Calculated properties

HISS run on interstitial H near the interface of amorphous Al2O3 on ZnO(11-20), depth of 4.2 Å in amorphous Al2O3 from interface 2, 1 O neighbor(s) in charge state +1, 1 Al neighbor(s) in charge state -1 (remark: one site in one model; shallow levels aren't counted; includes a wider rearrangement of the stack) finished: equilibrium defect charge state across the full band gap of ZnO = 1 e